{"formula": "MgCdO2", "sg": "Cm", "case": "Cl on O's site, site 2a at 0.31 0 0.46", "xc": "r2SCAN with HSE06 band edges", "E(+/0) - E_VBM [eV]": 2.36, "donor ionization energy (+/0) [eV]": 0.06}
{"formula": "ilmenite-type ZnGeO3", "case": "substitutional Sb impurity at the Ge site", "xc": "hybrid DFT (HSE06)", "remark": "further charges may be stable", "E(+/0) - E_VBM [eV]": 4.40, "donor ionization energy (+/0) [eV]": 0.02}
{"formula": "Sr2NF", "sg": "Fd-3m", "case": "interstitial F", "xc": "r2SCAN with HSE06 band edges", "remark": "further charges may be stable", "acceptor ionization energy (0/-) [eV]": 0.68, "E_CBM - E(0/-) [eV]": 1.77}
{"formula": "Tb2SiCl2", "sg": "P-3m1", "case": "Mg on Tb's site", "xc": "r2SCAN+rVV10 with HSE06 band edges", "remark": "4f levels left out", "acceptor ionization energy (0/-) [eV]": 0.03, "E_CBM - E(0/-) [eV]": 0.16}
{"formula": "post-aragonite BaCO3", "case": "Ba vacancy", "xc": "hybrid DFT (HSE06)", "E(0/2-) - E_VBM [eV]": 1.03, "E_CBM - E(0/2-) [eV]": 5.45}
{"formula": "K-phase YSiO2N", "sg": "C2/c", "case": "substitutional Eu impurity at the Y site, site 4a at 0 0 0", "xc": "r2SCAN with HSE06 band edges", "remark": "By its imaginary polar vibration the perfect crystal would distort at 0 K, and these numbers are for the undistorted form", "E(+/0) - E_VBM [eV]": 0.76, "donor ionization energy (+/0) [eV]": 5.01, "acceptor ionization energy (0/-) [eV]": 3.36, "E_CBM - E(0/-) [eV]": 2.41}
{"formula": "indium aluminum antimonide In2AlSb3", "sg": "I-4m2", "case": "substitutional Mg impurity at the Al site", "xc": "r2SCAN+rVV10 with HSE06 band edges", "acceptor ionization energy (0/-) [eV]": 0.02, "E_CBM - E(0/-) [eV]": 0.91}
{"formula": "hafnium zirconium oxide HfZrO4", "sg": "Pc", "case": "pair made of a substitutional Sc impurity at the Hf site and a substitutional La impurity at the Zr site, an ordered alloy", "xc": "DFT (r2SCAN)", "E(0/2-) - E_VBM [eV]": 0.47}
{"formula": "CdHgTeSe", "sg": "R3m", "case": "substitutional F impurity at the Se site", "xc": "hybrid DFT (HSE06)", "E(+/0) - E_VBM [eV]": 0.40, "donor ionization energy (+/0) [eV]": 0.00}
{"formula": "LaYTe3", "sg": "Cmcm", "case": "Zr on La's site", "xc": "hybrid DFT (HSE06)", "E(+/0) - E_VBM [eV]": 0.55, "donor ionization energy (+/0) [eV]": 0.02}
{"formula": "lithium praseodymium oxide LiPrO2", "sg": "P21/c", "case": "substitutional C impurity at the O site, site 4e at 0.41 0.24 0.98", "xc": "hybrid DFT (HSE06)", "remark": "further charges may be stable; 4f levels left out", "acceptor ionization energy (0/-) [eV]": 2.70, "E_CBM - E(0/-) [eV]": 2.26, "E(-/2-) - E_VBM [eV]": 3.34, "E_CBM - E(-/2-) [eV]": 1.61}
{"formula": "α-PbO", "sg": "P4/nmm", "case": "V on Pb's site", "xc": "hybrid DFT (HSE06)", "E(2+/+) - E_VBM [eV]": 0.47, "E_CBM - E(2+/+) [eV]": 1.49, "E(+/0) - E_VBM [eV]": 1.66, "donor ionization energy (+/0) [eV]": 0.30}
{"formula": "Hg2As3Br", "sg": "C2/c", "case": "Br vacancy", "xc": "hybrid DFT (HSE06)", "E(+/0) - E_VBM [eV]": 1.45, "donor ionization energy (+/0) [eV]": 0.01}
{"formula": "rutile TiO2", "case": "pair made of the H interstitial and a substitutional Mg impurity at the Ti site", "xc": "hybrid DFT (HSE06)", "remark": "sensitive to the host's soft mode; the host may rearrange around Mg_Ti–H_i(+2); the host may rearrange around Mg_Ti–H_i(+1)", "E(2+/+) - E_VBM [eV]": 0.30, "E_CBM - E(2+/+) [eV]": 3.08}
{"formula": "MoO3-II", "sg": "P21/m", "case": "Li interstitial", "xc": "DD-RSH-CAM", "remark": "further charges may be stable", "E(+/0) - E_VBM [eV]": 3.64, "donor ionization energy (+/0) [eV]": 1.03}
{"formula": "monoclinic ZrO2", "case": "pair made of a substitutional Sr impurity at the Zr site and a substitutional Ga impurity at the Zr site", "xc": "PBE0", "remark": "the host may rearrange around Ga_Zr–Sr_Zr(-1)", "E(-/3-) - E_VBM [eV]": 2.32}
{"formula": "Cu2BiLaO2S2", "sg": "P4mm", "case": "H interstitial", "xc": "hybrid DFT (HSE06)", "E(+/0) - E_VBM [eV]": 1.42, "donor ionization energy (+/0) [eV]": 0.00}
{"formula": "zinc-blende SiGe", "case": "pair made of a substitutional C impurity at the Si site and a substitutional As impurity at the Si site, an ordered alloy", "xc": "hybrid DFT (HSE06)", "remark": "As_Si–C_Si(+1) can rearrange into a lower defect; at or just beyond a band edge in HSE06", "E(+/0) - E_VBM [eV]": 1.09, "donor ionization energy (+/0) [eV]": 0.00}
{"formula": "24R-SiC", "case": "H interstitial", "xc": "r2SCAN with HSE06 band edges", "E(+/-) - E_VBM [eV]": 1.88, "E_CBM - E(+/-) [eV]": 0.73}
{"formula": "Cd2OSe", "sg": "I-42d", "case": "substitutional In impurity at the Cd site", "xc": "r2SCAN with HSE06 band edges", "remark": "further charges may be stable", "E(+/0) - E_VBM [eV]": 0.83, "donor ionization energy (+/0) [eV]": 0.01}
{"formula": "magnesium zinc oxide MgZn7O8", "sg": "P3m1", "case": "H interstitial", "xc": "r2SCAN with HSE06 band edges", "E(+/0) - E_VBM [eV]": 2.77, "donor ionization energy (+/0) [eV]": 0.04}
{"formula": "Mg2SnSiP4", "sg": "I-4", "case": "C on P's site", "xc": "r2SCAN with HSE06 band edges", "acceptor ionization energy (0/-) [eV]": 0.49, "E_CBM - E(0/-) [eV]": 1.85}
{"formula": "zinc-blende BAs", "case": "pair made of the H interstitial and a B vacancy", "xc": "hybrid DFT (HSE06)", "acceptor ionization energy (0/-) [eV]": 0.64, "E_CBM - E(0/-) [eV]": 1.18, "E(-/2-) - E_VBM [eV]": 1.09, "E_CBM - E(-/2-) [eV]": 0.74}
{"formula": "Be2Si2As3P", "sg": "C2", "case": "Al on Be's site", "xc": "r2SCAN with HSE06 band edges", "E(+/0) - E_VBM [eV]": 1.55, "donor ionization energy (+/0) [eV]": 0.05}